intermetallic Al$_6$Re (space group Cmcm, No. 63), (011) surface orientation, [100] transport direction, no grain boundaries, purely diffuse surface scattering by r2SCAN + a Boltzmann size-effect model (remark: not checked against measurements; its bulk resistivity comes from a calculation that missed its lab check) → 295 K resistivity of a 5 nm-thick film 148 uOhm cm, 295 K resistivity of a 10 nm-thick film 117 uOhm cm, 295 K resistivity of a 20 nm-thick film 101 uOhm cm
a single Cu adatom on Rh(111) under 1.5% of biaxial compression by RPBE (remark: the same calculation in r2SCAN+rVV10 missed its lab check on metal adatoms) → E$_{ads}$ (vs. isolated atom, negative = bound) -2.573 eV